First-principles data

At the r2SCAN level, calcium tetraboride (CaB<sub>4</sub>) [P4/mbm] shows a magnetic moment of 0.00 μB/atom.